Computed values

Ge (100) (Fd3̄m) on InAs (100) (F4̄3m); r²SCAN+rVV10 with HSE06 band edges; valence-band edge of Ge above that of InAs: 0.745 eV; conduction-band edge of Ge above that of InAs: 1.13 eV [experiment: the interface of Ge with InAs: valence band offset 0.33 eV (Ge's edge is the higher, Ge overlayer on f substrate, photoemission)]
Cu₃TaTe₄ (110) (P4̄3m) on CaSnO₃ (011̄2) (R3̄); r²SCAN+rVV10 with HSE06 band edges; valence-band edge of Cu₃TaTe₄ above that of CaSnO₃: 2.63 eV; conduction-band edge of Cu₃TaTe₄ above that of CaSnO₃: -0.538 eV
BaTe₂ (112) (I4/mcm) on BaTe (100) (Fm3̄m); r²SCAN+rVV10 with HSE06 band edges; valence-band edge of BaTe₂ above that of BaTe: 0.736 eV; conduction-band edge of BaTe₂ above that of BaTe: -0.228 eV
BaHfN₂ (001) (P4/nmm) on MoSe₂ (0001) (P6₃/mmc); r²SCAN+rVV10 with HSE06 band edges; valence-band edge of BaHfN₂ above that of MoSe₂: 0.770 eV; conduction-band edge of BaHfN₂ above that of MoSe₂: 1.51 eV
AlInN₂ (100) (Pmc2₁) [wurtzite (11-20)] on Pr₂O₂Se (011̄1) (P3̄m1); r²SCAN+rVV10 with HSE06 band edges (remark: 4f levels left out); valence-band edge of AlInN₂ above that of Pr₂O₂Se: -0.846 eV; conduction-band edge of AlInN₂ above that of Pr₂O₂Se: -1.33 eV
CdSe (110) (F4̄3m) on La₂Zr₂O₇ (110) (Fd3̄m); r²SCAN+rVV10 with HSE06 band edges; valence-band edge of CdSe above that of La₂Zr₂O₇: 1.38 eV; conduction-band edge of CdSe above that of La₂Zr₂O₇: -2.78 eV
Fddd RuAl2(101) on Pnma Ca2Ge(001), fit 2; r²SCAN+rVV10 with HSE06 band edges; valence-band edge of RuAl₂ above that of Ca₂Ge: 0.418 eV; conduction-band edge of RuAl₂ above that of Ca₂Ge: 0.317 eV
R-3m LaCuO2(01-12) on Cmcm KCuO2(010); r²SCAN+rVV10 with HSE06 band edges; valence-band edge of LaCuO₂ above that of KCuO₂: 1.28 eV; conduction-band edge of LaCuO₂ above that of KCuO₂: 2.15 eV